DFT results

LiFeAs [Pnma] | r²SCAN | net moment 0.00 μB/atom
Rb2Ag2SiS4 [Fddd] | r²SCAN+rVV10 | net moment 0.00 μB/atom
VZnKO4 [No. 9] | r²SCAN | net moment 0.00 μB/atom
CuPrBaTe3 [No. 63] | PBE (remark: 4f moments left out) | net moment 0.00 μB/atom
K2HgSnTe4 [I-42m] | HSE06 | net moment 0.00 μB/atom
Rb2LuIO6 [Fm-3m] | r²SCAN | net moment 0.00 μB/atom
CoLa6Si3 [No. 12] | r²SCAN | net moment 0.00 μB/atom
ZnCaS2 [No. 186] | r²SCAN | net moment 0.00 μB/atom